DFT results

Task: estimate the r2SCAN+rVV10 result for monoclinic MoSi$_{2}$O$_{6}$ (C2/m, #12) (spin-paired calculation).
Answer: formation energy -2.63 eV/atom

Task: estimate the DFT (r2SCAN) result for ScTaFe4Al2 (P4/mmm).
Answer: formation energy -0.14 eV/atom

Q: What does r2SCAN+rVV10 give for tetragonal Mn$_{5}$PtAs$_{2}$ (P4/nmm, #129)?
A: The formation energy is -0.46 eV/atom.

Task: estimate the r2SCAN+rVV10 result for monoclinic bismuth disulfide (C2/m, #12).
Answer: formation energy -0.37 eV/atom